H-passivated Si(001)-(2×1), reaction Si3H8(g) + H* → SiH3* + Si2H6(g) (exchange with a surface group; the molecule's Si atom gives one of its own H atoms to the leaving group, and takes the surface's) at a surface Ge atom next to Ge, A = 2.36 nm² per surface cell by transition-state theory on rev-vdW-DF2//r2SCAN+rVV10 (remark: not checked against measurements) -> log10 of the rate constant of crossing the barrier in s⁻¹ (from the adsorbed state, 800 °C) 5.2, log10 of the rate constant of crossing the barrier in s⁻¹ (from the adsorbed state, 1000 °C) 6.4
α-cristobalite SiO2(101), θ(F) = 4.9 nm⁻², etch step (*O)2SiF2 + HF(g) + H2O(g) → (*O)SiF3 + *OH + H2O(g) (HF breaking the Si-O back bond, with H2O as the proton's relay; once the site has reacted with 1 HF), surface area of 1.63 nm² per cell by transition-state theory on rev-vdW-DF2//r2SCAN+rVV10 (remark: r2SCAN+rVV10 missed its lab check on barriers) -> log10 of the rate constant of crossing the barrier in s⁻¹ (from the adsorbed state, 25 °C) 0.4, log10 of the rate constant of crossing the barrier in s⁻¹ (from the adsorbed state, 250 °C) 4.6, log10 of the rate constant of crossing the barrier in s⁻¹ (from the adsorbed state, 600 °C) 6.8
otherwise Br-covered Si(001)-2×1, reaction SiH2Cl2(g) → SiH2Cl* + Cl* (dissociative adsorption) at the two atoms of one dimer (bare Si and bare Si), 2.36 nm² cell by transition-state theory on HSE06-D3(BJ)//r2SCAN+rVV10 with a ωB97M-V cluster correction (remark: r2SCAN+rVV10 missed its lab check on barriers) -> log10 of the rate constant of crossing the barrier in s⁻¹ (from the adsorbed state, 1000 °C) 11.4